Computed values

## Ge3SnTe4 [I-42m], on the lattice of Cd3SnTe4
r²SCAN results
density of states within about 0.2 eV of the Fermi level: 0.223 states/eV per atom

## rhombohedral Bi [R-3m], +0.8% biaxial strain in the (11-20) plane
r2SCAN+D4 results
density of states within about 0.2 eV of the Fermi level: 0.080 states/eV per atom

## CaLaS2 [R-3m], lattice fixed to that of CaYS2
rev-vdW-DF2 results
density of states within about 0.2 eV of the Fermi level: 0.314 states/eV per atom
mean Fermi velocity: 6.861 10⁵ m/s

## Mg3Cu2Se5 [R-3m]
PBEsol results
density of states within about 0.2 eV of the Fermi level: 0.671 states/eV per atom